First-principles data

Nb3B4 in Immm (-1% equibiaxial strain in (100)) was studied in LAK, where its calculated energy band gap equals 0.00 eV. Measurements on unstrained Nb3B4 (Immm) find a band gap of 0 eV (metallic, no gap).
ordered Zr0.5Ti2.5N4 in Cmmm (fixed ZrTi5O8 cell) was studied in GGA-PBEsol, where its electronic DOS in a window of about ±0.4 eV centered on the Fermi energy equals 0.330 states/eV per atom.
Within Hartree-Fock, C5Br8F4N2O in C2/c is found to have a calculated energy band gap of 11.26 eV.
MoCoGe in Pnma (at 4 GPa) was studied in GGA-PBEsol, where its electronic DOS in a window of about ±0.4 eV centered on the Fermi energy equals 0.914 states/eV per atom.
ordered Sr0.5Ba0.5O2 in C2 (fixed SrCaO4 cell) was studied in DFT-LDA, where its calculated minimum vertical band gap equals 2.938 eV.
Within r2SCAN+rVV10, TaCoSe5 in Cmcm (fixed TaCoTe5 cell) (remark: doubtful: the cells may be in different spin or electronic states, so their differences needn't come from the stated change) is found to have an electronic DOS in a window of about ±0.4 eV centered on the Fermi energy of 0.284 states/eV per atom.
B2 ErZn in Pm-3m was studied in r²SCAN, where its electronic DOS in a window of about ±0.2 eV centered on the Fermi energy equals 1.471 states/eV per atom, its average vF equals 2.092 10⁵ m/s, its spin polarization around the Fermi energy equals -51.66 % and its largest atomic spin magnetic moment equals 2.776 μB.
Within r²SCAN, magnesium ferrite in Imma is found to have a calculated minimum vertical band gap of 0.753 eV.
ordered Pt3In0.5Al0.5 in P4/mmm was studied in MACE-MPA-0 (machine-learned potential), where its lowest optical-branch frequency at the BZ center (negative for an imaginary mode) equals 66.89 1/cm.
Within HISS, 413 MAX phase Ti4AlN3 (shear strain of +1.8% between the [1-100] and [11-20] directions) is found to have an E(ε) − E(0) of 2.147 meV atom⁻¹ and a σ_shear of 3.000 GPa.
Sr3Sc2ZrO9 in P-3m1 was studied in GGA-PBEsol, where its electronic DOS in a window of about ±0.4 eV centered on the Fermi energy equals 0.728 states/eV per atom.
Hf2CS MAX phase (-3% equibiaxial strain in (0001)) was studied in DFT-LDA, where its volume per atom equals 13.6 Å³/atom.
Ni3In in Pm-3m (shear strain of +1.8% between the [110] and [001] directions) was studied in PBEsol+SOC, where its net magnetic moment μ equals 0.18 Bohr magnetons per atom.
Within r²SCAN, ZrTi2Si2 in P4/mbm (uniaxially strained by -3% along [001], zero transverse strain) is found to have a mean nearest-neighbour distance of 2.550 angstrom, a shortest bond length from Zr to its first coordination sphere of 2.752 angstrom and a distance from Zr to its farthest first-shell neighbor of 3.289 angstrom.
Within r²SCAN, AlB2N2Sb in P3m1 is found to have a volume per atom of 11.4 Å³/atom.
Within r²SCAN, Co5Pd4Ni in P3m1 (remark: doubtful: it includes the strain energy of another functional's geometry) is found to have a formation energy per atom of 0.07 eV/atom.